{"formula": "NiAuIn", "sg": "P63/mmc", "xc": "DFT (r2SCAN)", "crystallographic density Dx [g/cm3]": 12.80, "signed distance to the hull of all other phases (positive above) [meV per atom]": 118, "E_coh [eV/atom]": 3.54, "DOS at EF [per eV per atom]": 0.43}
{"formula": "Li₄Ni₅Co₃O₁₆", "sg": "#8", "xc": "r2SCAN+U", "crystallographic density Dx [g/cm3]": 4.94, "signed distance to the hull of all other phases (positive above) [meV per atom]": 67}
{"formula": "GeSiTe₃", "sg": "#14", "xc": "DFT (r2SCAN)", "crystallographic density Dx [g/cm3]": 4.45, "signed distance to the hull of all other phases (positive above) [meV per atom]": 56, "E_coh [eV/atom]": 3.10}
{"formula": "AlTi₃N₂ MAX phase", "xc": "DFT (r2SCAN)", "crystallographic density Dx [g/cm3]": 4.64, "signed distance to the hull of all other phases (positive above) [meV per atom]": 15, "E_coh [eV/atom]": 6.04, "DOS at EF [per eV per atom]": 0.50}
{"formula": "Y₇Pd₂Te₂", "sg": "#44", "xc": "r2SCAN+rVV10", "crystallographic density Dx [g/cm3]": 6.04, "signed distance to the hull of all other phases (positive above) [meV per atom]": -14, "E_coh [eV/atom]": 4.97, "DOS at EF [per eV per atom]": 0.71}
{"formula": "AgCr(SO₄)₂", "sg": "#12", "xc": "r2SCAN+rVV10", "crystallographic density Dx [g/cm3]": 4.04, "signed distance to the hull of all other phases (positive above) [meV per atom]": -5, "E_coh [eV/atom]": 4.54}
{"formula": "aluminum monoselenide", "sg": "#166", "xc": "rev-vdW-DF2", "crystallographic density Dx [g/cm3]": 3.49, "signed distance to the hull of all other phases (positive above) [meV per atom]": 6}
{"formula": "HfTe5", "sg": "Cmcm", "xc": "r2SCAN+D4", "crystallographic density Dx [g/cm3]": 6.62, "signed distance to the hull of all other phases (positive above) [meV per atom]": -13, "DOS at EF [per eV per atom]": 0.03, "experiment": "density = 6.858 g/cm³ (X-ray lattice constants)"}
{"formula": "Ca₃₂ZrTi₇N₃₂", "sg": "#1", "xc": "r2SCANh", "crystallographic density Dx [g/cm3]": 3.15, "signed distance to the hull of all other phases (positive above) [meV per atom]": 2}
{"formula": "Sc2Ti3Si4", "sg": "P21/c", "xc": "r2SCAN+rVV10", "crystallographic density Dx [g/cm3]": 3.91, "signed distance to the hull of all other phases (positive above) [meV per atom]": -33, "E_coh [eV/atom]": 5.61, "DOS at EF [per eV per atom]": 0.70}
{"formula": "Zr₅Co₂", "sg": "#15", "xc": "DFT (r2SCAN)", "crystallographic density Dx [g/cm3]": 6.90, "signed distance to the hull of all other phases (positive above) [meV per atom]": 54, "E_coh [eV/atom]": 5.54, "DOS at EF [per eV per atom]": 0.78}
{"formula": "AuCu3-type YPt₃", "xc": "DFT (r2SCAN)", "crystallographic density Dx [g/cm3]": 16.28, "signed distance to the hull of all other phases (positive above) [meV per atom]": -60, "E_coh [eV/atom]": 6.35, "DOS at EF [per eV per atom]": 0.72}